DFT results

rev-vdW-DF2//r2SCAN+rVV10 predicts that the reaction [C4H7O2]* + Mo(CO)6 → [C4H7O2]Mo(CO)5* + CO at a full inhibitor layer of butanoic acid (bound by nPrCOOH + OH* → C4H7O2* + H2O; 4.5 per nm²), less one molecule per cell, on a-Al2O3 with an OH site density of 7.2 sites/nm² (cell footprint 1.11 nm²) (remark: not checked against measurements; an unconfirmed saddle; one patch of a glass that a learned potential made; the reference layer relaxed to a lower form; the slab has a lower form) has a ΔETS (vs. separated reactants) of 0.99 eV and an energy barrier with respect to the adsorbed state of 1.64 eV. rev-vdW-DF2//r2SCAN+rVV10 predicts that the reaction O-H* + MoO2Cl2 → O-MoO2Cl* + HCl at a full inhibitor layer of butylphosphonic acid (bound by BuPO3H2 + OH* → PC4H10O3* + H2O; 3.4 per nm²) on amorphous SiO2 with 4.1 OH per nm² (1.45 nm² cell) (remark: not checked against measurements; an unconfirmed saddle; one patch of a glass that a learned potential made; the slab has a lower form) has a ΔETS (vs. separated reactants) of 1.44 eV and an energy barrier with respect to the adsorbed state of 2.10 eV.